DFT results

Within r2SCAN, an In atom (neighbours O at 2.02, 2.07, 2.09, 2.25, 2.31 and 2.52 Å; nearest metal Ga at 3.00 Å; 4.8 Å from the defect) at an O vacancy holding one H (charge 0; as H on metal; the missing O was bonded to 1 In, 1 Ga and 2 Zn; nearest metals Ga at 1.9 Å, Zn at 2.4 Å, Zn at 2.5 Å, In at 2.9 Å and Ga at 3.4 Å) in amorphous InGaZnO4 (cooled at 270 K/ps) (remark: not checked against measurements; a learned potential made the glass; this method's Ga and In couplings were 30 to 70% too small in two measured radicals; the isotropic part lacks core polarization; this form is never the stable one in HSE06) is found to have an isotropic ¹¹⁵In HFCC of -21.4 MHz, a ¹¹⁵In A-tensor principal value (smallest by absolute value) of -20.5 MHz, a principal ¹¹⁵In hyperfine coupling constant of intermediate magnitude of -21.7 MHz and a largest-magnitude principal value of the ¹¹⁵In hyperfine tensor of -21.9 MHz.